Simulation summary

r2SCAN+rVV10 predicts that a film of AlF3(11-20) on Te(10-10) has a work per unit area to separate the interface into two free surfaces of 0.14 J m⁻², a shortest nearest-neighbor distance across the interface of 3.11 Å and an interface dipole Δ of 0.25 eV.
r2SCAN+rVV10 predicts that Pm-3m Ni3Si(100) on F-43m AlP(100) (remark: this method failed a lab check: work of separation) has a work per unit area to separate the interface into two free surfaces of 4.03 J m⁻².
r2SCAN+rVV10 with HSE06 band edges gives I-42d CuGaTe2(110) on I-42d CuInTe2(110) a valence-band edge of CuGaTe2 above that of CuInTe2 of 0.05 eV.
r2SCAN+rVV10 gives CuPd(110)/PbF2(111) a film–substrate separation of 2.06 Å.
r2SCAN with HSE06 band edges gives SiGe(110) contacted by Zr2Si a Schottky barrier Φn of 0.60 eV and a Schottky barrier Φp of 0.43 eV.
r2SCAN+rVV10 gives P6/mmm ThNi2(10-11) on Pm-3m HoMg(110) a work per unit area to separate the interface into two free surfaces of 2.56 J m⁻², a shortest nearest-neighbor distance across the interface of 2.56 Å and a ΔΦ (ThNi2 relative to HoMg) of -0.52 eV.
r2SCAN+rVV10 gives a film of PdCu3(100) on In(001) a work per unit area to separate the interface into two free surfaces of 2.61 J m⁻², a shortest nearest-neighbor distance across the interface of 2.52 Å and a ΔΦ (PdCu3 relative to In) of 0.92 eV.
r²SCAN gives a Rh3Hf electrode on amorphous ZrO2 (remark: a learned potential made the glass) a vacuum work function of the separated metal slab of 4.196 eV and a W_sep (unrelaxed) of 2.839 J m⁻².
r2SCAN+rVV10 with HSE06 band edges predicts that the Ta3B2(110)/SrCaGe(100) contact (remark: this method failed a lab check: a barrier's change between two metals on one substrate) has a Schottky barrier Φn of -0.21 eV and a Schottky barrier Φp of 1.06 eV.
HSE predicts that the AgAlS2(103)/CuGaSe2(103) heterointerface (remark: not checked against measurements) has a valence-band edge of AgAlS2 above that of CuGaSe2 of -1.25 eV and a conduction-band edge of AgAlS2 above that of CuGaSe2 of 0.57 eV.
r²SCAN predicts that the amorphous SiO0.8N0.8/3C-SiC heterojunction (remark: a learned potential made the glass; this method failed its lab check) has an insulator density of 2.489 g/cm³ and an insulator's high-frequency relative permittivity ε∞ of 2.884.
r2SCAN+rVV10 gives a film of TiAl(101) on Al2TiO5(011) (remark: this method failed a lab check: work of separation) a work per unit area to separate the interface into two free surfaces of 0.94 J m⁻².